Task: estimate the HISS result for As on Ga's site with added H near the interface of Al2O3 on cation-terminated In0.5Ga0.5As(001) (3.1 Å deep in In0.5Ga0.5As, from interface 1 at its cation-terminated top (001) face bordering Al2O3) (remark: one site in one model; shallow levels aren't counted; the passivant doesn't stay bonded at the defect).
Answer: stable charge across the gap of In0.5Ga0.5As 1 e